DFT results

F at the Mo(110)/TaN(0001) coincidence interface with N-terminated WC-type TaN (preferred site, area per solute 1.05 nm², surface cell ratio 15:14, relative rotation 0.4°, residual TaN strain 1.4% / -0.7%) was studied in r2SCAN meta-GGA (remark: an idealized interface, with no sites tried inside the TaN), where its shortest F-Mo distance from the solute equals 2.04 Å, its shortest F-N distance from the solute equals 2.47 Å, its Bader charge of the F solute equals -0.78 e and its Voronoi volume of the F solute equals 11.2 Å³. F impurity at the Σ9 (114)[1-10] symmetric tilt grain boundary in body-centered cubic Mo (energetically preferred site, 0.84 nm² of boundary area per solute atom) was studied in r2SCAN meta-GGA, where its shortest F-Mo distance from the solute equals 2.18 Å, its Bader charge of the F solute equals -0.82 e and its Voronoi volume of the F solute equals 13.8 Å³.